Hf3S2SeTe3 (space group R3), sheet, 1 layer / r²SCAN+D3(BJ) / ionization potential 4.89 eV
6H-ZnS (space group P63mc), Re substituting for Zn (site 1 of 3), 1 in 18 / revPBE0 / computed widest gap near the Fermi level 1.187 eV / computed gap between filled and empty levels 0.000 eV / net spin moment of the cell 1 μB / largest spin moment on one atom 0.612 μB [experimental value: undoped ZnS (6H, P63mc): band gap = 3.84 eV]
wolframite-type ScNbO4 (space group P2/c), (010) surface, 17.0 Å film / PBEsol (remark: doubtful: the cells may differ in a second way, such as a distortion that only some of them made, so their differences needn't come from the stated change) / surface energy 0.86 J/m²
trigonal In2GaNSb2 (space group #156) / MACE-MPA-0 (machine-learned potential) / elastic constant C44 15.85 GPa / Poisson's ratio (Hill average) 0.354 / Vickers hardness (empirical estimate) 2.430 GPa / longitudinal speed of sound in a polycrystal 3.516 km/s / transverse speed of sound in a polycrystal 1.670 km/s / elastic Debye temperature 187.1 K
monoclinic HfZr3Ti2N4 (space group #8) / r²SCAN+rVV10 (remark: doubtful: it includes the strain energy of another functional's geometry) / energy of formation -1.74 eV per atom
orthorhombic In6P2AsSb3 (space group #25), neutral V_Sb (site 3 of 3), 24-atom supercell, referenced to the pure elements / MACE-MPA-0 (machine-learned potential) / defect formation energy 1.56 eV
trigonal RbCrVCl6 (space group #149) / PBEsol / volume 27.2 Å³ per atom
monoclinic In6Ga2TeSe7 (space group #8) / HSE06+D3 / mean spacing of the layers 8.576 Å
orthorhombic Mg3RuPd2InGe2 (space group #38) / optB88-vdW / density of states within about 0.4 eV of the Fermi level 0.415 states/eV per atom
cubic GaAl6BN8 (space group #216) / HSE06 / computed widest gap near the Fermi level 4.505 eV / computed gap between filled and empty levels 4.505 eV
monoclinic IrPTe (space group #14), (001) facet, 12.1-Å-thick slab / TPSS / electron affinity 4.52 eV
monoclinic TaMo2S3Se3 (space group #8), two-dimensional structure, 2 ML / r²SCAN+rVV10 (remark: doubtful) / work function 5.74 eV
β-MoSi2 (space group #180), Rh_Si, 1/18 substitution / r2SCAN / substitution energy 0.99 eV
rhombohedral Sc2PbZrO6 (space group #146), neutral Pb_i, 30-atom supercell, referenced to the pure elements / vdW-DF (remark: doubtful: it includes the strain energy of another functional's geometry) / defect formation energy 7.78 eV
LaAgZn2 (space group Pnma), (001) surface, 15.3 Å film / r2SCAN / work function 2.80 eV
rhombohedral Pb3SnS4 (space group #166), neutral Sn_i, cell size N_atoms = 32 / PBEsol / net spin moment of the cell 0.098 μB / largest spin moment on one atom 0.009 μB
triclinic In6Te4SeS3 (space group #1) / r2SCAN / density of states within about 0.4 eV of the Fermi level 0.230 states/eV per atom
tetragonal PtIn5 (space group #140), (100) facet, 10.5-Å-thick slab / HSE06 / work function 4.01 eV
tetragonal CaRhSi (space group #129), (100) facet, 14.3-Å-thick slab / MACE-MPA-0 (machine-learned potential) / surface energy 1.03 J/m²
tetragonal Cd4AsSe2I (space group #121), (100) facet, 15.6-Å-thick slab / HISS / ionization potential 5.60 eV
cubic Ta3Zn2N (space group #213), (001) facet, 5.2-Å-thick slab / GAM (remark: doubtful: it includes the strain energy of another functional's geometry) / surface energy 2.93 J/m²
NbRhPtPd (space group I-4m2), Ir substituting for Rh, 11.1% Ir / HSE06 / density of states within about 0.4 eV of the Fermi level 0.446 states/eV per atom
Cd3Zn2S5 (space group C2), (100) surface, 8.9 Å film / HISS / electron affinity 4.32 eV
Hf2TiS5Se, neutral Se_S (site 2 of 5) in a sheet, 27-atom supercell, referenced to the pure elements / PBEsol / defect formation energy 0.43 eV